Simulation summary

PBEsol predicts that GeSi6 [R3m] has a mean electron effective mass of 0.26 electron masses.
PBE gives SnSi3O8 [Immm] a mean electron effective mass of 0.35 electron masses.
MS2 predicts that scandium gallium aluminum oxide (Sc2GaAlO6) [R3] (-1.5% biaxial strain in the (0001) plane) has a mean electron effective mass of 2.14 electron masses.
PBEsol predicts that Ti4PdPt3Sn4 intermetallic [P-43m] (+2.25% shear strain between [110] and [001]) has a mean electron effective mass of 1.35 electron masses.
PBE gives NaZnF3 [Pnma] (+1.5% biaxial strain in the (001) plane) a mean electron effective mass of 0.50 electron masses.
WC predicts that rhombohedral BTO [R3m] has a mean electron effective mass of 0.99 electron masses. When BaTiO3 (P4mm) is measured, the electron mass is 6.5 m_e (n-type).
PBE predicts that zinc indium scandium oxide (Zn3InScO6) [R3m] has a mean electron effective mass of 0.22 electron masses.
PBE gives K2MoO4 (dipotassium molybdate) [Fd-3m] (remark: doubtful) a mean electron effective mass of 4.36 electron masses.
optB88-vdW gives InGaAl2N4 [Pm] a mean electron effective mass of 0.21 electron masses.
PBEsol gives In4SeS3 [Pm] a mean electron effective mass of 0.22 electron masses.
PBEsol predicts that MgZnO2 [Ima2] (+1.5% uniaxial strain along [010]) has a mean electron effective mass of 0.25 electron masses.
LDA predicts that BrF3 [Cmc21] (+2% uniaxial strain along [001]) has a mean electron effective mass of 1.45 electron masses.
rSCAN predicts that potassium magnesium antimonide (KMgSb) [P4/nmm] (-3% biaxial strain in the (001) plane) has a mean electron effective mass of 0.18 electron masses.
PBEsol gives spinel MgRh2O4 [Fd-3m] (-1% biaxial strain in the (111) plane) a mean electron effective mass of 0.64 electron masses.
PBEsol gives Ba2TiSnO6 [Pmm2] (-1.6% uniaxial strain along [001]) a mean electron effective mass of 0.34 electron masses.
r2SCAN+rVV10 predicts that CsKY2Cd2N4 [I-42m] has a mean electron effective mass of 0.25 electron masses.
LDA predicts that Ba3Sn2 intermetallic [P4_32_12] (-0.5% uniaxial strain along [001]) (remark: doubtful: the k-points may have missed a band edge, or a crossing of bands) has a mean electron effective mass of 1.07 electron masses.
LDA+U gives a sheet of AuCuO4F2 a mean electron effective mass of 3.11 electron masses.
r2SCAN+D3(BJ) gives YLuSe2F2 [R-3m] (+1.6% biaxial strain in the (0001) plane, other dimensions held) a mean electron effective mass of 0.53 electron masses.
PBE gives strontium hafnium titanium oxide (Sr2HfTiO6) [P4/mmm] (+1.5% uniaxial strain along [100]) a mean electron effective mass of 0.62 electron masses.
r2SCAN gives MgO [Fm-3m] (-2.4% biaxial strain in the (001) plane) a mean electron effective mass of 0.36 electron masses.
GLLB-SC gives InAl2P3 [P3m1] a mean electron effective mass of 0.37 electron masses.
vdW-DF-cx gives GeSi5N8 [Pm] (-1.2% biaxial strain in the (001) plane) a mean electron effective mass of 0.76 electron masses.
LDA predicts that Ga2CS [P3m1] has a mean electron effective mass of 0.38 electron masses.
mBJ predicts that aluminum zirconium oxide (Al2ZrO5) [Cmcm] has a mean electron effective mass of 4.48 electron masses.
SCAN gives ZrSiC2 [P63mc] a mean electron effective mass of 0.50 electron masses.
PBEsol predicts that yttrium scandium aluminum nitride (YSc2Al3N6) [C2/m] (+2% biaxial strain in the (001) plane) has a mean electron effective mass of 0.37 electron masses.
SCAN gives a free-standing 2D crystal of HfPtS2Se2 (+0.8% biaxial strain in its plane) a mean electron effective mass of 0.39 electron masses.
PBE+D3(BJ) predicts that lead zinc oxide (PbZnO2) [P4/nmm] (+3% biaxial strain in the (001) plane, other dimensions held) has a mean electron effective mass of 0.21 electron masses.
WC predicts that TiGeO4 [Pmmm] (-1% uniaxial strain along [100]) has a mean electron effective mass of 0.48 electron masses.
r2SCAN+D3(BJ) predicts that AlB3N4 [P-6m2] (at 2 GPa) has a mean electron effective mass of 0.64 electron masses.
PBEsol gives SnGeSi2O8 [Pmmm] a mean electron effective mass of 0.29 electron masses.